Calculated properties

Compound, Space group, System, Theory, Remark, Result
an O vacancy near the interface of amorphous SiO2 on amorphous InGaZnO4 (model 2), -, "1.8 Å into the amorphous SiO2 from interface 1, total charge 0, reaction: Si-Si + HF → Si-F + H-Si", r²SCAN+rVV10, one path at one site in one model; may include a change elsewhere in the stack; the reactants have a lower arrangement; not checked against measurements, energy of the initial state relative to the neutral site alone and HF in the gas -0.47 eV
β-Si3N4, P63/m, "Si on N's site, on the N site with 3 Si neighbours at a mean 1.74 Å, net spin 1 μB at charge 0 and 0 μB at charge -1, in a metastable form at charge 0", HISS, "one charge is never the lowest (negative U); from an extrapolated curve; such barriers missed their lab check, and real ones can be far lower", classical capture barrier from the configuration-coordinate curves (hole capture at charge -1) 1.94 eV